compound, case, method, remark, minimum O-Ta distance between adsorbate O and surface Ta [angstrom]
"CO2 adsorbed on bare cubic TaN(100), distorted", "coverage 0.65 per nm², intact", rev-vdW-DF2, "the thin slab distorts; the surface is metastable, as it has a lower form; a bond of the surface opens", 1.99